[MACE-MPA-0 (machine-learned potential)] anatase HfO2: bulk modulus B = 165 GPa [lab value: HfO2 (PbCl2 type, Pnma): bulk modulus 340 GPa]